{"compound": "monoclinic hafnia", "space_group": "P2_1/c", "system": "W_Hf-Al_Hf, charge -2, spin 3/2, about C1 symmetry, nucleus: O with 2 Hf at 2.04 to 2.13 Å and 1 W at 2.16 Å, 2.16 Å from the atom with the most spin", "method": "r2SCAN on HSE06 geometries", "quadrupolar coupling constant χ of oxygen-17 [MHz]": -2.28, "atomic spin population (Voronoi partitioning) [electrons]": 0.071}
{"compound": "HfSiO4", "space_group": "I41/amd", "system": "Si on Hf's site next to a vacancy of O, charge -1, spin 1/2, about C1 symmetry, nucleus: O with 2 Si at 1.65 to 1.75 Å and 1 Hf at 2.35 Å, 1.75 Å from the atom with the most spin", "method": "r2SCAN on HSE06 geometries", "remark": "in a test radical the isotropic part was over 25% off the all-electron value", "isotropic part of the ¹⁷O hyperfine tensor [MHz]": -77.0, "uniaxial hyperfine constant b of the oxygen-17 nucleus (A∥ = a + 2b) [MHz]": -7.78}
{"compound": "antipolar orthorhombic (Pbca) HfO2 doped with 6.25 cat.% Ag, charge-compensated by oxygen vacancies on 4.69% of the O sites", "system": "0 GPa, Hf30Ag2O61 quasirandom supercell, single configuration", "method": "LDA", "remark": "not checked against measurements", "calculated band gap E_g (counting any defect levels) [eV]": 2.38}
{"compound": "wurtzite GaN", "space_group": "P63mc", "system": "Ca on Ga's site next to P on N's site, charge 0, spin 1/2, about C3v symmetry, nucleus: Ga with 4 N at 1.94 to 1.95 Å, 4.48 Å from the atom with the most spin, mean of 6 alike", "method": "DD-PBE0 on HSE06 geometries", "remark": "the isotropic part lacks core polarization", "Fermi contact term for ⁶⁹Ga [MHz]": -6.93, "⁶⁹Ga anisotropic hyperfine parameter b (A∥ = a + 2b) [MHz]": 1.21}
{"compound": "Si3H8(ads) → SiH3SiHSiH3(ads) + H(ads) over Cp-precovered (1.9 per nm²) Ni/Si-terminated NiSi(111)", "system": "slab area 1.54 × 10⁻¹⁴ cm² per cell", "method": "r2SCAN+rVV10//rev-vdW-DF2", "remark": "not checked against measurements", "reaction energy with each species adsorbed separately [eV]": -1.57}
{"compound": "hydroxyl-covered monoclinic ZrO2(001) bearing 7.5 μ-OH per nm²", "system": "etch step HBr(g) → Br (on 1 Zr) + H (on 1 O) (HBr splitting its H-Br bond, starting over Zr and O), simulation box with 1.07 nm² in-plane area", "method": "rev-vdW-DF2//r2SCAN+rVV10", "remark": "not checked against measurements", "reaction energy from separated reactants to product [eV]": -1.40}
{"compound": "a-SiO2 (4.1 OH/nm²)", "system": "band of the skeletal bend at CH bonded to two C and Ru (mixed with the bend of CH bonded to two C and Ru; skeletal bend at Ru bonded to five C and two O; one mode per cell) at the reacting site before the step O-H* + O-Ru(C5H5)* → (O)2Ru* + CpH (earlier: RuCp2 binds at O-H and loses Cp as CpH), computational cell 1.5 nm² in area", "method": "r2SCAN+rVV10", "remark": "such values missed their lab check in r2SCAN+rVV10; one small patch, and a learned potential made the glass", "band position (harmonic approximation) [1/cm]": 828}
{"compound": "amorphous indium gallium zinc oxide with an atomic ratio of In:Ga:Zn = 2:1:2", "system": "Zn atom (bonded to 4 O; 3.93 Å from the defect) at interstitial H (charge -1; as a hydroxyl; nearest metals In at 2.7 Å, Zn at 2.7 Å, Zn at 2.7 Å, Ga at 2.9 Å and Zn at 3.0 Å)", "method": "LAK on r2SCAN geometries", "remark": "such values missed their lab check; a learned potential made the glass; metals trap two of the electrons, and in HSE06 such forms are almost never as stable as charge +1; includes a lasting rearrangement of the glass", "⁶⁷Zn quadrupolar coupling constant C_Q [MHz]": -26.1}
{"compound": "antimony at the Σ5 (310)[001] symmetric tilt grain boundary in bcc molybdenum", "system": "areal solute density 1/0.78 nm⁻²", "method": "PBEsol", "remark": "the same calculation in r2SCAN missed its lab check", "E_seg,min (from a bulk Mo substitutional site, negative if bound) [eV]": -0.82}
{"compound": "vapor-phase conversion of Pt(CH3)2(CO) and N2O to PtO(CH3)2(CO) and N2 via oxygen transfer", "method": "transition-state theory with Eckart tunneling on ωB97M-V//ωB97X-D3(BJ)", "remark": "this method missed its lab check on rates; a lower saddle may exist; a far lower saddle may exist", "log10 of the bimolecular rate constant in cm³/(molecule·s) at 100 °C (high-pressure limit)": -32.4, "log10 of the bimolecular rate constant in cm³/(molecule·s) at 200 °C (high-pressure limit)": -28.3, "log10 of the bimolecular rate constant in cm³/(molecule·s) at 300 °C (high-pressure limit)": -25.6, "log10 of the bimolecular rate constant in cm³/(molecule·s) at 400 °C (high-pressure limit)": -23.6}
{"compound": "diamond-cubic Ge", "space_group": "Fd-3m", "system": "C on Ge's site next to Ga on Ge's site, at the measured lattice, charge -1, C3v symmetry", "method": "RPBE", "⟨d(C–Ge)⟩ (defect C, 3 neighbors, 64-site cell, 1 k-point) [Å]": 2.080}
{"compound": "borosilicate glass with four B to 15 Si (modelled as Si30B8O72)", "system": "reaction B-O + HCl → B-Cl + H-O of one molecule with one B-O bond, at one 1.37 Å bond picked for a low product, with the attacked B bonded to 3 O, and the leaving O to 2 B at an angle of 130° to the bond", "method": "PBE0-D3(BJ) on r2SCAN+rVV10 geometries", "remark": "the glass is a bond-switching model", "calculated electronic gap of the cell at k = 0 before the gas molecule enters [eV]": 8.28, "calculated Γ-point band gap of the supercell in the pre-reaction complex [eV]": 8.21, "calculated electronic gap of the cell at k = 0 in the transition state (TS) [eV]": 7.28, "calculated E_g(Γ) of the product cell [eV]": 8.03}
{"compound": "bare (100) surface of Si0.5Ge0.5, p(2×2) reconstructed with tilted dimers", "system": "etch step (*Ge)(*GeCl)(*Si)SiCl → (*Ge)(*Si)SiCl2 + *Ge (Cl moving from its neighbour; once the site has reacted with 1 Cl2), simulation box with 1.22 nm² in-plane area", "method": "r2SCAN+rVV10", "remark": "one random arrangement of the alloy; so low a frequency is only rough", "lower bound on the imaginary frequency of the transition state [1/cm]": 121}
{"compound": "ZrO2 (polar orthorhombic, No. 29) doped with Al and Ta on 6.25% and 6.25% of the cation sites respectively", "system": "(001) film, ε_xx = ε_yy = 0%, single SQS cell (Zr28Al2Ta2O64), lowest unconstrained switching pathway found, 32 f.u. switched", "method": "r2SCAN+rVV10", "transition-state volume per cation [Å³]": 33.55, "calculated band gap E_g (at the transition state) [eV]": 4.31}
{"compound": "diffusion of the pair of substitutional S and a vacancy on Si sites along the coincidence interface of tetragonal MoSi2(110) with β-Si3N4(0001)", "system": "3:1 heterointerface supercell, azimuthal angle 29.9°, misfit strain of 3.1% and 2.8% accommodated in Si3N4", "method": "PBEsol", "remark": "the same calculation in r2SCAN missed its lab check; an idealized interface", "E_seg relative to the same defect in bulk MoSi2 (negative = bound) [eV]": -1.34}
{"compound": "cubic tantalum", "space_group": "Im-3m", "system": "He interstitial at the 1/2⟨111⟩ 71° mixed dislocation, dislocation with b = 1/2⟨111⟩ lying along ⟨111⟩ in the (110) slip plane, defect–image distance 8.5 Å along the line", "method": "r2SCAN on PBEsol geometries", "remark": "this method missed its lab check", "E_b to the dislocation, positive if attractive [eV]": 0.62}
{"compound": "amorphous In-Ga-Zn oxide (In:Ga:Zn = 3:2:1)", "system": "Ga atom (bonded to 5 O; to 4 O without the defect; 2.32 Å from the defect) at an O vacancy with one H 6.8 Å away (charge +1; as H on metal; the missing O was bonded to 2 In, 1 Ga and 1 Zn; the metals nearest to the vacant site are Zn at 1.9 Å, In at 1.9 Å, Ga at 2.3 Å, In at 2.5 Å and In at 3.4 Å)", "method": "HSE06 on r2SCAN geometries", "remark": "such values missed their lab check; a learned potential made the glass; includes a lasting rearrangement of the glass", "⁷¹Ga C_Q [MHz]": -25.0}
{"compound": "capacitor at V = 0 (film: wurtzite GaN (0001), both electrodes: VN (111) with N termination)", "system": "film: 8 cation layers, single domain, electrodes: cubic (B1) VN strained to film, interfaces: abrupt", "method": "PBEsol with a finer k-mesh on r2SCAN+rVV10 geometries", "remark": "the same calculation in r2SCAN+rVV10 missed its lab check; an electrode reconstructed; sensitive to spin; includes any change in the interface's bonding", "Φ_n(P away from electrode) − Φ_n(P toward electrode) [eV]": -0.24}
{"compound": "N diffusion along the coincidence interface of Mo(110) with TiN(001)", "system": "12:10 heterointerface supercell, azimuthal angle 26.2°, misfit strain of -1.9% and -4.1% accommodated in TiN", "method": "PBEsol", "remark": "the same calculation in r2SCAN missed its lab check; an idealized interface", "nitrogen interstitial migration energy in the [-111] direction [eV]": 1.67, "nitrogen interstitial migration energy in the [1-12] direction [eV]": 1.68}
{"compound": "a-InGaZnO4 (6.9 OH/nm²)", "system": "band of the bend of OH bonded to In and Zr (the higher in wavenumber of 2 such; one mode per cell) at the reacting site before the step O-ZrCl3* + H2O → O-ZrCl2(OH)* + HCl (earlier: ZrCl4 binds at O-H and loses Cl as HCl), computational cell 1.2 nm² in area", "method": "r2SCAN+rVV10", "remark": "such values missed their lab check in r2SCAN+rVV10; one small patch, and a learned potential made the glass; other bonds also changed, which the equation doesn't show", "band position (harmonic approximation) [1/cm]": 1219, "vibrational wavenumber in the harmonic approximation with hydrogen exchanged for deuterium [1/cm]": 876}
{"compound": "cubic cobalt monosilicide", "space_group": "P2_13", "system": "B20 structure, relaxed tension in the [111] direction", "method": "r²SCAN", "Co-Si bond length (most elongated bond of this type) under a tensile strain of 12.5% [Å]": 2.573, "Co-Si bond length (most elongated bond of this type) under a tensile strain of 15% [Å]": 2.633, "Co-Si bond length (most elongated bond of this type) under a tensile strain of 17.5% [Å]": 2.691, "Co-Si bond length (most elongated bond of this type) under a tensile strain of 20% [Å]": 2.747, "Co-Si bond length (most elongated bond of this type) under a tensile strain of 22.5% [Å]": 2.805, "Co-Si bond length (most elongated bond of this type) under a tensile strain of 25% [Å]": 2.889}
{"compound": "diamond(001)-2×1, otherwise covered with H", "system": "reaction H(g) + CH3* → CH4(g) (abstraction by a radical) at a surface C atom, H on an adjacent C, 1.01 nm² surface cell", "method": "HSE06-D3(BJ)//r2SCAN+rVV10", "remark": "not checked against measurements", "adsorption energy before reaction (negative if bound) [eV]": 0.00, "overall reaction energy, from separated reactants to separated products [eV]": -0.72, "pre-desorption reaction energy, from separated reactants to adsorbed products [eV]": -0.85, "E_des of the gaseous product [eV]": 0.13}
{"compound": "amorphous GaZnO_x (Ga/Zn = 1/2)", "system": "Ga atom (with a share of the trapped electrons; neighbours O at 1.98, 1.98 and 2.12 Å; nearest metal Ga at 3.11 Å; 2.49 Å from the defect) at interstitial H (charge -1; as a hydroxyl; nearest metals Zn at 2.5 Å, Ga at 2.5 Å, Zn at 2.6 Å, Ga at 2.7 Å and Zn at 2.8 Å)", "method": "HSE06 ΔSCF on r2SCAN geometries", "remark": "not checked against measurements; a learned potential made the glass; it may ionize in a larger cell; metals trap two of the electrons, and in HSE06 such forms are almost never as stable as charge +1; without the cell's charged background, about 0.2 eV higher per unit of positive charge", "Ga 2p BE shift vs. mean Ga BE of the defect-free film [eV]": -1.25}
{"compound": "amorphous indium gallium zinc oxide with an atomic ratio of In:Ga:Zn = 3:1:1", "system": "In atom (bonded to 5 O; to 6 O without the defect; 2.25 Å from the defect) at an O vacancy (charge +2; the missing O was bonded to 2 In and 1 Ga; nearest metals Ga at 2.1 Å, In at 2.2 Å, In at 2.3 Å, In at 3.2 Å and Zn at 3.3 Å)", "method": "HSE06 on r2SCAN geometries", "remark": "such values missed their lab check, which had only other elements; a learned potential made the glass; includes a lasting rearrangement of the glass", "QCC C_Q for In-115 [MHz]": -198}